DFT results

Task: estimate the transition-state theory on ωB97M-V//r2SCAN+rVV10 (no better than guessing on published processes) result for the initial uptake of tricarbonyl(trimethylenemethane)ruthenium after the inhibitor (dimethylamino)trimethylsilane (100 Pa; a layer with a one-molecule gap in each cell wherever it stays) on Si0.5Ge0.5(100)-(2×1), with one H on each dimer atom versus amorphous SiO2 with 4.1 OH per nm² (10 Pa precursor partial pressure) (remark: r2SCAN+rVV10 missed its lab check on sticking probabilities; first steps on ideal surfaces, not a film's selectivity; one patch of a glass that a learned potential made; the reference surface relaxed to a lower form; the slab has a lower form; this approach missed its lab check on selectivity; uptake on H-terminated SiGe is rough; uptake on SiO2 is rough).
Answer: log10 of the uptake rate on H-terminated SiGe over that on SiO2 (150 °C) -2.9 and log10 of the uptake rate on H-terminated SiGe over that on SiO2 (250 °C) -1.2